First-principles data

Calculations on MnV2SbO8 (Cmmm) with r²SCAN+U yield a Bader volume averaged over Mn sites of 7.7 Å3, a Bader volume averaged over V sites of 7.0 Å3, a Bader volume averaged over Sb sites of 8.7 Å3 and a Bader volume averaged over O sites of 11.7 Å3.